DFT results

* monoclinic HfO2 (P21/c), interstitial Ag, net spin 1 μB at charge +2 and 0 μB at charge +1: r2SCAN (remark: the host also self-traps holes; such energies were too low in their lab check) vertical excitation energy from the VBM to the defect level, initial charge state +2 2.28 eV